Formula & Symmetry & Case & Theory & Calculated band gap [eV] & experimental value \\
\hline
PbHg$_{4}$S$_{4}$Se & R3m & on the lattice of CdHg4S4Se & PBEsol+D3(BJ) & 0.24 & - \\
ZnCd2Hg3Te6 & P3m1 & - & TASK & 0.65 & - \\
AgCu$_{2}$Sn & Ama2 & - & HSE06 & 0.00 & - \\
Zr2TiPd3Zn6 & Imm2 & - & r²SCAN & 0.00 & - \\
BaAg$_{2}$S$_{2}$ & P-3m1 & - & PBE0+SOC & 2.70 & - \\
Mo2B3 & Imm2 & - & HSE06 & 0.00 & - \\
HgZn4S5 & I-4 & - & HSE06 & 2.58 & - \\
MgO & Fm-3m & -1% uniaxial strain along [001] & GW (G₀W₀@HSE06) & 8.24 & unstrained MgO (NaCl type, Fm-3m): band gap = 8.0 eV \\
TaNb$_{2}$S$_{2}$Se$_{4}$ & P3m1 & - & HSE06 & 0.00 & - \\
Hg$_{7}$S$_{6}$Se & R3m & - & PBEsol+D3(BJ) & 0.00 & - \\
WRh$_{2}$Al & I4/mmm & - & PBEsol & 0.00 & - \\
Mg$_{2}$SnGeN$_{4}$ & Pmn2$_{1}$ & - & HSE06 & 2.75 & - \\
IrBiP & P2$_{1}$/c & - & HSE06 & 0.53 & - \\
HfZnGa$_{2}$ & C2/m & - & r²SCAN & 0.00 & - \\
La2Cd4Zn2GaSn & C222 & - & HSE06 & 0.00 & - \\
Al$_{3}$BN$_{2}$Sb$_{2}$ & Cm & - & LDA & 0.00 & - \\